DFT results

## Ti (P6₃/mmc), vacancy-trapped phosphorus
r2SCAN meta-GGA results
remark: not checked against measurements
log10 of the vacancy-to-host-atom ratio at which half of the phosphorus is trapped at 100 °C: -41.1
log10 of the vacancy-to-host-atom ratio at which half of the phosphorus is trapped at 400 °C: -23.1
log10 of the vacancy-to-host-atom ratio at which half of the phosphorus is trapped at 800 °C: -14.8

## TaN (P-6m2), phosphorus trapped by the nitrogen vacancy
PBEsol on rescaled r2SCAN geometries results
remark: not checked against measurements; the small cell strains the interstitial, raising its energy
log10 of the vacancy-to-host-atom ratio at which half of the phosphorus is trapped at 100 °C: -119.9
log10 of the vacancy-to-host-atom ratio at which half of the phosphorus is trapped at 400 °C: -66.2
log10 of the vacancy-to-host-atom ratio at which half of the phosphorus is trapped at 800 °C: -41.3

## W (Pm-3n), vacancy-trapped phosphorus, the lowest of the inequivalent W sites
r2SCAN+rVV10 on rescaled r2SCAN geometries results
remark: not checked against measurements
log10 of the vacancy-to-host-atom ratio at which half of the phosphorus is trapped at 100 °C: -94.5
log10 of the vacancy-to-host-atom ratio at which half of the phosphorus is trapped at 400 °C: -52.8
log10 of the vacancy-to-host-atom ratio at which half of the phosphorus is trapped at 800 °C: -33.4